{"formula": "dimerized silicon (100)-(2×1) with one Si–H bond per dimer atom", "case": "reaction Si-H* + AlMe2Cl → Si-AlMeCl* + CH4 (ligand exchange on a hydrogen-ended surface), lateral cell size 1.18 nm²", "xc": "HSE06-D3(BJ)//r²SCAN+rVV10 with a ωB97M-V cluster correction", "remark": "not checked against measurements", "E(pre-reaction complex) − E(surface) − E(gas-phase reactant) [eV]": -0.65, "energy of the separated products relative to the separated reactants [eV]": -0.61, "ΔE (separated reactants → adsorbed products, before desorption) [eV]": -0.83, "energy change on desorption of the product molecule (adsorbed → gas) [eV]": 0.22}